DFT results

Boltzmann equation in r2SCAN, with Ti's mass set to 88.9 predicts that half-Heusler TiPdSn (temperature: 300, mass of: Ti, mass: 88.9) has a share of the lattice thermal conductivity that is tunnelling between modes at 300 K by the Boltzmann equation in r2SCAN, with one element's mass changed of 0.64 %, a share of the heat-carrying phonons' scattering that is by four-phonon collisions at 300 K by the Boltzmann equation in r2SCAN, with one element's mass changed of 4.2 %, a free path beyond which half of the heat is carried at 300 K by the Boltzmann equation in r2SCAN, with one element's mass changed of 79.0 nm, a lattice thermal conductivity along a at 300 K by the Boltzmann equation in r2SCAN, with one element's mass changed of 12.46 W/(m K), a lattice thermal conductivity along b at 300 K by the Boltzmann equation in r2SCAN, with one element's mass changed of 12.46 W/(m K) and a lattice thermal conductivity along c at 300 K by the Boltzmann equation in r2SCAN, with one element's mass changed of 12.46 W/(m K).
Boltzmann equation in r2SCAN, with Al's mass set to 69.7 predicts that Sc3AlO6 (R-3) (temperature: 300, grain: 20, mass of: Al, mass: 69.7) has a share of the lattice thermal conductivity that is tunnelling between modes at 300 K by the Boltzmann equation in r2SCAN, with one element's mass changed of 4.72 %, a share of the heat-carrying phonons' scattering that is by four-phonon collisions at 300 K by the Boltzmann equation in r2SCAN, with one element's mass changed of 2.0 %, a free path beyond which half of the heat is carried at 300 K by the Boltzmann equation in r2SCAN, with one element's mass changed of 71.9 nm, a lattice thermal conductivity along a at 300 K by the Boltzmann equation in r2SCAN, with one element's mass changed of 15.72 W/(m K), a lattice thermal conductivity along b at 300 K by the Boltzmann equation in r2SCAN, with one element's mass changed of 15.72 W/(m K) and a lattice thermal conductivity along c at 300 K by the Boltzmann equation in r2SCAN, with one element's mass changed of 14.25 W/(m K).
Boltzmann equation in r2SCAN, with Os's mass set to 101.1 gives OsGe (P2₁3) (temperature: 300, mass of: Os, mass: 101.1) a share of the lattice thermal conductivity that is tunnelling between modes at 300 K by the Boltzmann equation in r2SCAN, with one element's mass changed of 1.00 %, a share of the heat-carrying phonons' scattering that is by four-phonon collisions at 300 K by the Boltzmann equation in r2SCAN, with one element's mass changed of 5.0 %, a free path beyond which half of the heat is carried at 300 K by the Boltzmann equation in r2SCAN, with one element's mass changed of 41.8 nm, a lattice thermal conductivity along a at 300 K by the Boltzmann equation in r2SCAN, with one element's mass changed of 10.87 W/(m K), a lattice thermal conductivity along b at 300 K by the Boltzmann equation in r2SCAN, with one element's mass changed of 10.87 W/(m K) and a lattice thermal conductivity along c at 300 K by the Boltzmann equation in r2SCAN, with one element's mass changed of 10.87 W/(m K).
Boltzmann equation in r2SCAN, with Y's mass set to 10 predicts that YTa3O9 (P21/m) (temperature: 300, mass of: Y, mass: 10.0) has a share of the lattice thermal conductivity that is tunnelling between modes at 300 K by the Boltzmann equation in r2SCAN, with one element's mass changed of 7.70 %, a share of the heat-carrying phonons' scattering that is by four-phonon collisions at 300 K by the Boltzmann equation in r2SCAN, with one element's mass changed of 6.6 %, a free path beyond which half of the heat is carried at 300 K by the Boltzmann equation in r2SCAN, with one element's mass changed of 24.6 nm, a lattice thermal conductivity along a at 300 K by the Boltzmann equation in r2SCAN, with one element's mass changed of 4.69 W/(m K), a lattice thermal conductivity along b at 300 K by the Boltzmann equation in r2SCAN, with one element's mass changed of 11.35 W/(m K) and a lattice thermal conductivity along c at 300 K by the Boltzmann equation in r2SCAN, with one element's mass changed of 5.79 W/(m K).
Boltzmann equation in r2SCAN, with Sc's mass set to 114.8 predicts that thortveitite (Sc₂Si₂O₇) (temperature: 300, mass of: Sc, mass: 114.8) has a share of the lattice thermal conductivity that is tunnelling between modes at 300 K by the Boltzmann equation in r2SCAN, with one element's mass changed of 3.33 %, a share of the heat-carrying phonons' scattering that is by four-phonon collisions at 300 K by the Boltzmann equation in r2SCAN, with one element's mass changed of 13.5 %, a free path beyond which half of the heat is carried at 300 K by the Boltzmann equation in r2SCAN, with one element's mass changed of 52.4 nm, a lattice thermal conductivity along a at 300 K by the Boltzmann equation in r2SCAN, with one element's mass changed of 9.18 W/(m K), a lattice thermal conductivity along b at 300 K by the Boltzmann equation in r2SCAN, with one element's mass changed of 7.50 W/(m K) and a lattice thermal conductivity along c at 300 K by the Boltzmann equation in r2SCAN, with one element's mass changed of 9.15 W/(m K).
Boltzmann equation in r2SCAN, with Cu's mass set to 107.9 predicts that CuGa₂AsS₂ (I4̄m2) (temperature: 300, mass of: Cu, mass: 107.9) has a share of the lattice thermal conductivity that is tunnelling between modes at 300 K by the Boltzmann equation in r2SCAN, with one element's mass changed of 1.20 %, a share of the heat-carrying phonons' scattering that is by four-phonon collisions at 300 K by the Boltzmann equation in r2SCAN, with one element's mass changed of 13.6 %, a free path beyond which half of the heat is carried at 300 K by the Boltzmann equation in r2SCAN, with one element's mass changed of 124.6 nm, a lattice thermal conductivity along a at 300 K by the Boltzmann equation in r2SCAN, with one element's mass changed of 8.77 W/(m K), a lattice thermal conductivity along b at 300 K by the Boltzmann equation in r2SCAN, with one element's mass changed of 8.77 W/(m K) and a lattice thermal conductivity along c at 300 K by the Boltzmann equation in r2SCAN, with one element's mass changed of 5.04 W/(m K).
Boltzmann equation in r2SCAN, with Zn's mass set to 18.5 predicts that stannite-type CuZn₂InS₄ (temperature: 300, mass of: Zn, mass: 18.5) has a share of the lattice thermal conductivity that is tunnelling between modes at 300 K by the Boltzmann equation in r2SCAN, with one element's mass changed of 1.62 %, a share of the heat-carrying phonons' scattering that is by four-phonon collisions at 300 K by the Boltzmann equation in r2SCAN, with one element's mass changed of 14.6 %, a free path beyond which half of the heat is carried at 300 K by the Boltzmann equation in r2SCAN, with one element's mass changed of 192.4 nm, a lattice thermal conductivity along a at 300 K by the Boltzmann equation in r2SCAN, with one element's mass changed of 13.19 W/(m K), a lattice thermal conductivity along b at 300 K by the Boltzmann equation in r2SCAN, with one element's mass changed of 13.19 W/(m K) and a lattice thermal conductivity along c at 300 K by the Boltzmann equation in r2SCAN, with one element's mass changed of 10.44 W/(m K).
Boltzmann equation in r2SCAN, with Cd's mass set to 24 predicts that Sr6CdZr(BO3)6 (R-3) (temperature: 300, mass of: Cd, mass: 24.0) has a share of the lattice thermal conductivity that is tunnelling between modes at 300 K by the Boltzmann equation in r2SCAN, with one element's mass changed of 33.66 %, a share of the heat-carrying phonons' scattering that is by four-phonon collisions at 300 K by the Boltzmann equation in r2SCAN, with one element's mass changed of 11.1 %, a free path beyond which half of the heat is carried at 300 K by the Boltzmann equation in r2SCAN, with one element's mass changed of 11.8 nm, a lattice thermal conductivity along a at 300 K by the Boltzmann equation in r2SCAN, with one element's mass changed of 1.30 W/(m K), a lattice thermal conductivity along b at 300 K by the Boltzmann equation in r2SCAN, with one element's mass changed of 1.30 W/(m K) and a lattice thermal conductivity along c at 300 K by the Boltzmann equation in r2SCAN, with one element's mass changed of 1.69 W/(m K).
Boltzmann equation in r2SCAN, with Mg's mass set to 112.4 gives chalcopyrite MgSnAs₂ (I4̄2d) (temperature: 300, mass of: Mg, mass: 112.4) a share of the lattice thermal conductivity that is tunnelling between modes at 300 K by the Boltzmann equation in r2SCAN, with one element's mass changed of 1.10 %, a share of the heat-carrying phonons' scattering that is by four-phonon collisions at 300 K by the Boltzmann equation in r2SCAN, with one element's mass changed of 11.9 %, a free path beyond which half of the heat is carried at 300 K by the Boltzmann equation in r2SCAN, with one element's mass changed of 256.8 nm, a lattice thermal conductivity along a at 300 K by the Boltzmann equation in r2SCAN, with one element's mass changed of 11.98 W/(m K), a lattice thermal conductivity along b at 300 K by the Boltzmann equation in r2SCAN, with one element's mass changed of 11.98 W/(m K) and a lattice thermal conductivity along c at 300 K by the Boltzmann equation in r2SCAN, with one element's mass changed of 13.05 W/(m K).
Boltzmann equation in r2SCAN, with La's mass set to 40.1 predicts that CaLaMgTaO₆ (Pc) (temperature: 300, mass of: La, mass: 40.1) has a share of the lattice thermal conductivity that is tunnelling between modes at 300 K by the Boltzmann equation in r2SCAN, with one element's mass changed of 14.54 %, a share of the heat-carrying phonons' scattering that is by four-phonon collisions at 300 K by the Boltzmann equation in r2SCAN, with one element's mass changed of 7.1 %, a free path beyond which half of the heat is carried at 300 K by the Boltzmann equation in r2SCAN, with one element's mass changed of 41.9 nm, a lattice thermal conductivity along a at 300 K by the Boltzmann equation in r2SCAN, with one element's mass changed of 4.27 W/(m K), a lattice thermal conductivity along b at 300 K by the Boltzmann equation in r2SCAN, with one element's mass changed of 3.78 W/(m K) and a lattice thermal conductivity along c at 300 K by the Boltzmann equation in r2SCAN, with one element's mass changed of 4.17 W/(m K).
Boltzmann equation in r2SCAN, with Mg's mass set to 65.4 gives Mg2Te3O8 (C2/c) (temperature: 300, mass of: Mg, mass: 65.4) a share of the lattice thermal conductivity that is tunnelling between modes at 300 K by the Boltzmann equation in r2SCAN, with one element's mass changed of 13.00 %, a share of the heat-carrying phonons' scattering that is by four-phonon collisions at 300 K by the Boltzmann equation in r2SCAN, with one element's mass changed of 7.0 %, a free path beyond which half of the heat is carried at 300 K by the Boltzmann equation in r2SCAN, with one element's mass changed of 29.3 nm, a lattice thermal conductivity along a at 300 K by the Boltzmann equation in r2SCAN, with one element's mass changed of 3.10 W/(m K), a lattice thermal conductivity along b at 300 K by the Boltzmann equation in r2SCAN, with one element's mass changed of 2.63 W/(m K) and a lattice thermal conductivity along c at 300 K by the Boltzmann equation in r2SCAN, with one element's mass changed of 3.36 W/(m K).
Boltzmann equation in r2SCAN+rVV10, with Zn's mass set to 200.6 predicts that ZnGa₄Sb₄Te (R3m) (temperature: 300, grain: 20, mass of: Zn, mass: 200.6) has a share of the lattice thermal conductivity that is tunnelling between modes at 300 K by the Boltzmann equation in r2SCAN, with one element's mass changed of 0.81 %, a share of the heat-carrying phonons' scattering that is by four-phonon collisions at 300 K by the Boltzmann equation in r2SCAN, with one element's mass changed of 14.5 %, a free path beyond which half of the heat is carried at 300 K by the Boltzmann equation in r2SCAN, with one element's mass changed of 88.7 nm, a lattice thermal conductivity along a at 300 K by the Boltzmann equation in r2SCAN, with one element's mass changed of 12.56 W/(m K), a lattice thermal conductivity along b at 300 K by the Boltzmann equation in r2SCAN, with one element's mass changed of 12.56 W/(m K) and a lattice thermal conductivity along c at 300 K by the Boltzmann equation in r2SCAN, with one element's mass changed of 6.07 W/(m K).
Boltzmann equation in r2SCAN, with Ba's mass set to 12 predicts that BaBe2N2 (I4/mcm) (temperature: 300, mass of: Ba, mass: 12.0) has a share of the lattice thermal conductivity that is tunnelling between modes at 300 K by the Boltzmann equation in r2SCAN, with one element's mass changed of 2.81 %, a share of the heat-carrying phonons' scattering that is by four-phonon collisions at 300 K by the Boltzmann equation in r2SCAN, with one element's mass changed of 18.0 %, a free path beyond which half of the heat is carried at 300 K by the Boltzmann equation in r2SCAN, with one element's mass changed of 25.0 nm, a lattice thermal conductivity along a at 300 K by the Boltzmann equation in r2SCAN, with one element's mass changed of 21.71 W/(m K), a lattice thermal conductivity along b at 300 K by the Boltzmann equation in r2SCAN, with one element's mass changed of 21.71 W/(m K) and a lattice thermal conductivity along c at 300 K by the Boltzmann equation in r2SCAN, with one element's mass changed of 7.48 W/(m K).
Boltzmann equation in r2SCAN, with Hg's mass set to 112.4 predicts that CuHg₂AlTe₄ (I4̄) (temperature: 300, mass of: Hg, mass: 112.4) has a share of the lattice thermal conductivity that is tunnelling between modes at 300 K by the Boltzmann equation in r2SCAN, with one element's mass changed of 5.38 %, a share of the heat-carrying phonons' scattering that is by four-phonon collisions at 300 K by the Boltzmann equation in r2SCAN, with one element's mass changed of 28.2 %, a free path beyond which half of the heat is carried at 300 K by the Boltzmann equation in r2SCAN, with one element's mass changed of 95.2 nm, a lattice thermal conductivity along a at 300 K by the Boltzmann equation in r2SCAN, with one element's mass changed of 1.56 W/(m K), a lattice thermal conductivity along b at 300 K by the Boltzmann equation in r2SCAN, with one element's mass changed of 1.56 W/(m K) and a lattice thermal conductivity along c at 300 K by the Boltzmann equation in r2SCAN, with one element's mass changed of 1.75 W/(m K).
Boltzmann equation in r2SCAN, with Be's mass set to 65.4 predicts that chalcopyrite BeSnAs₂ (temperature: 300, mass of: Be, mass: 65.4) has a share of the lattice thermal conductivity that is tunnelling between modes at 300 K by the Boltzmann equation in r2SCAN, with one element's mass changed of 1.13 %, a share of the heat-carrying phonons' scattering that is by four-phonon collisions at 300 K by the Boltzmann equation in r2SCAN, with one element's mass changed of 7.2 %, a free path beyond which half of the heat is carried at 300 K by the Boltzmann equation in r2SCAN, with one element's mass changed of 165.8 nm, a lattice thermal conductivity along a at 300 K by the Boltzmann equation in r2SCAN, with one element's mass changed of 20.66 W/(m K), a lattice thermal conductivity along b at 300 K by the Boltzmann equation in r2SCAN, with one element's mass changed of 20.66 W/(m K) and a lattice thermal conductivity along c at 300 K by the Boltzmann equation in r2SCAN, with one element's mass changed of 19.44 W/(m K).
Boltzmann equation in r2SCAN, with Ca's mass set to 87.6 predicts that CaBi2Ta2O9 (Cmc21) (temperature: 300, mass of: Ca, mass: 87.6) has a share of the lattice thermal conductivity that is tunnelling between modes at 300 K by the Boltzmann equation in r2SCAN, with one element's mass changed of 41.00 %, a share of the heat-carrying phonons' scattering that is by four-phonon collisions at 300 K by the Boltzmann equation in r2SCAN, with one element's mass changed of 16.0 %, a free path beyond which half of the heat is carried at 300 K by the Boltzmann equation in r2SCAN, with one element's mass changed of 1.9 nm, a lattice thermal conductivity along a at 300 K by the Boltzmann equation in r2SCAN, with one element's mass changed of 0.82 W/(m K), a lattice thermal conductivity along b at 300 K by the Boltzmann equation in r2SCAN, with one element's mass changed of 1.79 W/(m K) and a lattice thermal conductivity along c at 300 K by the Boltzmann equation in r2SCAN, with one element's mass changed of 1.88 W/(m K).
Boltzmann equation in r2SCAN, with Sc's mass set to 118.7 predicts that SrScIO₆ (P312) (temperature: 300, mass of: Sc, mass: 118.7) has a share of the lattice thermal conductivity that is tunnelling between modes at 300 K by the Boltzmann equation in r2SCAN, with one element's mass changed of 1.95 %, a share of the heat-carrying phonons' scattering that is by four-phonon collisions at 300 K by the Boltzmann equation in r2SCAN, with one element's mass changed of 5.5 %, a free path beyond which half of the heat is carried at 300 K by the Boltzmann equation in r2SCAN, with one element's mass changed of 38.5 nm, a lattice thermal conductivity along a at 300 K by the Boltzmann equation in r2SCAN, with one element's mass changed of 6.61 W/(m K), a lattice thermal conductivity along b at 300 K by the Boltzmann equation in r2SCAN, with one element's mass changed of 6.61 W/(m K) and a lattice thermal conductivity along c at 300 K by the Boltzmann equation in r2SCAN, with one element's mass changed of 3.90 W/(m K).
Boltzmann equation in r2SCAN+rVV10, with S's mass set to 79 predicts that Bi2OS2 (P4/nmm) (temperature: 300, mass of: S, mass: 79.0) has a share of the lattice thermal conductivity that is tunnelling between modes at 300 K by the Boltzmann equation in r2SCAN, with one element's mass changed of 9.69 %, a share of the heat-carrying phonons' scattering that is by four-phonon collisions at 300 K by the Boltzmann equation in r2SCAN, with one element's mass changed of 11.0 %, a free path beyond which half of the heat is carried at 300 K by the Boltzmann equation in r2SCAN, with one element's mass changed of 6.9 nm, a lattice thermal conductivity along a at 300 K by the Boltzmann equation in r2SCAN, with one element's mass changed of 3.16 W/(m K), a lattice thermal conductivity along b at 300 K by the Boltzmann equation in r2SCAN, with one element's mass changed of 3.16 W/(m K) and a lattice thermal conductivity along c at 300 K by the Boltzmann equation in r2SCAN, with one element's mass changed of 0.78 W/(m K).
Boltzmann equation in r2SCAN, with Sc's mass set to 88.9 predicts that BiSc(PO₄)₂ (I4̄m2) (temperature: 300, grain: 20, mass of: Sc, mass: 88.9) has a share of the lattice thermal conductivity that is tunnelling between modes at 300 K by the Boltzmann equation in r2SCAN, with one element's mass changed of 11.73 %, a share of the heat-carrying phonons' scattering that is by four-phonon collisions at 300 K by the Boltzmann equation in r2SCAN, with one element's mass changed of 10.0 %, a free path beyond which half of the heat is carried at 300 K by the Boltzmann equation in r2SCAN, with one element's mass changed of 9.0 nm, a lattice thermal conductivity along a at 300 K by the Boltzmann equation in r2SCAN, with one element's mass changed of 2.64 W/(m K), a lattice thermal conductivity along b at 300 K by the Boltzmann equation in r2SCAN, with one element's mass changed of 2.64 W/(m K) and a lattice thermal conductivity along c at 300 K by the Boltzmann equation in r2SCAN, with one element's mass changed of 3.88 W/(m K).
Boltzmann equation in r2SCAN, with Be's mass set to 24.3 predicts that Be2Ge2As3P (C2) (temperature: 300, mass of: Be, mass: 24.3) has a share of the lattice thermal conductivity that is tunnelling between modes at 300 K by the Boltzmann equation in r2SCAN, with one element's mass changed of 0.00 %, a share of the heat-carrying phonons' scattering that is by four-phonon collisions at 300 K by the Boltzmann equation in r2SCAN, with one element's mass changed of 5.0 %, a free path beyond which half of the heat is carried at 300 K by the Boltzmann equation in r2SCAN, with one element's mass changed of 259.3 nm, a lattice thermal conductivity along a at 300 K by the Boltzmann equation in r2SCAN, with one element's mass changed of 34.72 W/(m K), a lattice thermal conductivity along b at 300 K by the Boltzmann equation in r2SCAN, with one element's mass changed of 36.24 W/(m K) and a lattice thermal conductivity along c at 300 K by the Boltzmann equation in r2SCAN, with one element's mass changed of 34.86 W/(m K).
Boltzmann equation in r2SCAN, with La's mass set to 40.1 gives double perovskite LiLa₂SbO₆ (temperature: 300, mass of: La, mass: 40.1) a share of the lattice thermal conductivity that is tunnelling between modes at 300 K by the Boltzmann equation in r2SCAN, with one element's mass changed of 17.20 %, a share of the heat-carrying phonons' scattering that is by four-phonon collisions at 300 K by the Boltzmann equation in r2SCAN, with one element's mass changed of 8.5 %, a free path beyond which half of the heat is carried at 300 K by the Boltzmann equation in r2SCAN, with one element's mass changed of 17.6 nm, a lattice thermal conductivity along a at 300 K by the Boltzmann equation in r2SCAN, with one element's mass changed of 3.66 W/(m K), a lattice thermal conductivity along b at 300 K by the Boltzmann equation in r2SCAN, with one element's mass changed of 2.71 W/(m K) and a lattice thermal conductivity along c at 300 K by the Boltzmann equation in r2SCAN, with one element's mass changed of 3.42 W/(m K).
Boltzmann equation in r2SCAN, with Ti's mass set to 91.2 gives Ca2ZrTiGe2O10 (P-1) (temperature: 300, mass of: Ti, mass: 91.2) a share of the lattice thermal conductivity that is tunnelling between modes at 300 K by the Boltzmann equation in r2SCAN, with one element's mass changed of 18.35 %, a share of the heat-carrying phonons' scattering that is by four-phonon collisions at 300 K by the Boltzmann equation in r2SCAN, with one element's mass changed of 11.7 %, a free path beyond which half of the heat is carried at 300 K by the Boltzmann equation in r2SCAN, with one element's mass changed of 11.7 nm, a lattice thermal conductivity along a at 300 K by the Boltzmann equation in r2SCAN, with one element's mass changed of 3.03 W/(m K), a lattice thermal conductivity along b at 300 K by the Boltzmann equation in r2SCAN, with one element's mass changed of 3.44 W/(m K) and a lattice thermal conductivity along c at 300 K by the Boltzmann equation in r2SCAN, with one element's mass changed of 3.10 W/(m K).
Boltzmann equation in r2SCAN+rVV10, with Hg's mass set to 112.4 gives Mg3HgTe4 (P-43m) (temperature: 300, mass of: Hg, mass: 112.4) a share of the lattice thermal conductivity that is tunnelling between modes at 300 K by the Boltzmann equation in r2SCAN, with one element's mass changed of 3.19 %, a share of the heat-carrying phonons' scattering that is by four-phonon collisions at 300 K by the Boltzmann equation in r2SCAN, with one element's mass changed of 27.7 %, a free path beyond which half of the heat is carried at 300 K by the Boltzmann equation in r2SCAN, with one element's mass changed of 41.5 nm, a lattice thermal conductivity along a at 300 K by the Boltzmann equation in r2SCAN, with one element's mass changed of 3.15 W/(m K), a lattice thermal conductivity along b at 300 K by the Boltzmann equation in r2SCAN, with one element's mass changed of 3.15 W/(m K) and a lattice thermal conductivity along c at 300 K by the Boltzmann equation in r2SCAN, with one element's mass changed of 3.15 W/(m K).
Boltzmann equation in r2SCAN, with Ga's mass set to 27 predicts that CuGaTeS (Cc) (temperature: 300, mass of: Ga, mass: 27.0) has a share of the lattice thermal conductivity that is tunnelling between modes at 300 K by the Boltzmann equation in r2SCAN, with one element's mass changed of 1.15 %, a share of the heat-carrying phonons' scattering that is by four-phonon collisions at 300 K by the Boltzmann equation in r2SCAN, with one element's mass changed of 9.6 %, a free path beyond which half of the heat is carried at 300 K by the Boltzmann equation in r2SCAN, with one element's mass changed of 150.2 nm, a lattice thermal conductivity along a at 300 K by the Boltzmann equation in r2SCAN, with one element's mass changed of 7.11 W/(m K), a lattice thermal conductivity along b at 300 K by the Boltzmann equation in r2SCAN, with one element's mass changed of 5.96 W/(m K) and a lattice thermal conductivity along c at 300 K by the Boltzmann equation in r2SCAN, with one element's mass changed of 7.61 W/(m K).